{"formula": "CaPd3O4", "sg": "Pm-3n", "xc": "r2SCAN (on a learned potential's structures, which DFT didn't relax again where its forces were small, with any size correction from that potential's own relaxations)", "remark": "here with no correction for the supercell's size", "interstitial Cu migration barrier along the lowest-energy path [eV]": 1.00}
{"formula": "In2Mg3O12Si3", "sg": "#14", "xc": "r2SCAN (on a learned potential's structures, which DFT didn't relax again where its forces were small, with any size correction from that potential's own relaxations)", "interstitial Cu migration barrier along the lowest-energy path [eV]": 2.44}
{"formula": "Ba12Zr9W2O36", "sg": "Cmmm", "case": "ion: Cu, by: interstitial, directions: 1", "xc": "r2SCAN (on a learned potential's structures, which DFT didn't relax again where its forces were small, with any size correction from that potential's own relaxations)", "interstitial Cu migration barrier along the lowest-energy path [eV]": 4.30}
{"formula": "Al2NiO4", "sg": "#74", "xc": "r2SCAN+U (on a learned potential's structures, which DFT didn't relax again where its forces were small, with any size correction from that potential's own relaxations)", "remark": "here with no correction for the supercell's size", "interstitial Cu migration barrier along the lowest-energy path [eV]": 0.93}
{"formula": "cubic Gd2Ge2O7", "case": "ion: Cu, by: interstitial, directions: 1", "xc": "r2SCAN (on a learned potential's structures, which DFT didn't relax again where its forces were small, with any size correction from that potential's own relaxations)", "interstitial Cu migration barrier along the lowest-energy path [eV]": 1.67}
{"formula": "CaMg3O4", "sg": "Cmmm", "xc": "r2SCAN (on a learned potential's structures, which DFT didn't relax again where its forces were small, with any size correction from that potential's own relaxations)", "interstitial Cu migration barrier along the lowest-energy path [eV]": 1.13}
{"formula": "CeHfO4", "sg": "#227", "case": "ion: Cu, by: interstitial, directions: 1", "xc": "r2SCAN (on a learned potential's structures, which DFT didn't relax again where its forces were small, with any size correction from that potential's own relaxations)", "interstitial Cu migration barrier along the lowest-energy path [eV]": 1.82}
{"formula": "O9Sr2V3", "sg": "#9", "xc": "r2SCAN+U (on a learned potential's structures, which DFT didn't relax again where its forces were small, with any size correction from that potential's own relaxations)", "interstitial Cu migration barrier along the lowest-energy path [eV]": 0.79}
{"formula": "Ga3AlO6", "sg": "R3", "xc": "r2SCAN (on a learned potential's structures, which DFT didn't relax again where its forces were small, with any size correction from that potential's own relaxations)", "interstitial Cu migration barrier along the lowest-energy path [eV]": 1.17}
{"formula": "Ca5Mg4O24V6", "sg": "#98", "case": "ion: Cu, by: interstitial, directions: 1", "xc": "r2SCAN+U+rVV10 (on a learned potential's structures, which DFT didn't relax again where its forces were small, with any size correction from that potential's own relaxations)", "interstitial Cu migration barrier along the lowest-energy path [eV]": 3.37}
{"formula": "Ba3Ir2O9", "sg": "#167", "xc": "r2SCAN (on a learned potential's structures, which DFT didn't relax again where its forces were small, with any size correction from that potential's own relaxations)", "remark": "here with no correction for the supercell's size", "interstitial Cu migration barrier along the lowest-energy path [eV]": 1.07}
{"formula": "pyrochlore Ge2Ho2O7", "case": "ion: Cu, by: interstitial, directions: 1", "xc": "r2SCAN (on a learned potential's structures, which DFT didn't relax again where its forces were small, with any size correction from that potential's own relaxations)", "interstitial Cu migration barrier along the lowest-energy path [eV]": 1.93}